Calculated properties

| Crystal | Symmetry | Theory | Formation energy [eV per atom] |
|---|---|---|---|
| Ag3(NO3)2(N3) | #36 | DFT-r2SCAN | -0.05 |